r2SCAN+rVV10//rev-vdW-DF2 predicts that the reaction Si3H8* → SiH3SiH2SiH2* + H* on Si-terminated IrSi(011) (axes b < a < c) precovered with 8.9 Cl per nm² (1.57 nm² cell) (remark: the same calculation in rev-vdW-DF2 missed its lab check on clean surfaces' barriers; the saddle has no imaginary mode on a rigid slab; any barrier to entering the layer is left out; DFT didn't follow the whole path) has an E<sub>TS</sub> relative to the gas-phase reactant of -0.08 eV.